DFT results

Formula; Functional; Remark; max. C-C bond length (adsorbate) [Å]
TaH2Cp2 adsorbed on N-terminated ε-TaN(10-11); rev-vdW-DF2; an adsorbate's ring lies on the surface, and has nearly left its metal; 1.55